Calculated properties

formula & case & functional & remark & result \\
\hline
ZrO$_2$:Yb (Pca2₁, 6.25% cation-site substitution, 1.56% of O sites vacant for charge balance) & zero stress, single Zr$_{30}$Yb$_2$O$_{63}$ SQS, single domain, axis 1 ∥ long axis, axis 3 ∥ P (fluorite reference) & LDA & not checked against measurements & piezoelectric constant e33 -1.57 C/m²; piezoelectric constant e31 -0.72 C/m²; piezoelectric constant e32 -1.58 C/m²; piezoelectric constant e15 -0.08 C/m²; piezoelectric constant e24 0.77 C/m² \\
pseudomorphic Ti/Mo(110) & - & rev-vdW-DF2 & the same calculation in r2SCAN+rVV10 missed its lab check on wetting & energy per atom to add monolayer 1 from the unstrained bulk metal (negative if it wets) -0.54 eV; energy per atom to add monolayer 2 from the unstrained bulk metal 0.07 eV; change in surface energy from the first monolayer, against the bulk metal -1.22 J/m²; binding energy per atom of the first monolayer against free atoms (positive if bound) 5.92 eV; energy per atom to bury the first monolayer under the substrate's top layer 0.17 eV \\